First-principles data

At the DFT-HSE06 level, orthorhombic CeFeGe₃ (Fmm2) shows a theoretical band gap of 0.00 eV. In experiments on CeFeGe3 (BaNiSn3 type, I4mm), the band gap is 0 eV (a metal, no gap).